DFT results

## InGaZnO4 in the amorphous phase, O atom (bonded to 1 In, 1 Ga and 1 Zn; 2.82 Å from the defect) at an O vacancy holding one H (charge -1; as H on metal; the missing O was bonded to 1 Ga and 2 Zn; nearest metals Ga at 1.7 Å, Zn at 1.9 Å, Zn at 2.1 Å, Ga at 3.2 Å and Ga at 3.6 Å)
r2SCAN meta-GGA results
remark: such values missed their lab check; a learned potential made the glass; it may ionize in a larger cell; metals trap two of the electrons, and in HSE06 such forms are almost never as stable as charge +1
¹⁷O quadrupole coupling C_Q (eQV_zz/h): 5.15 MHz
electric field gradient asymmetry parameter: 0.21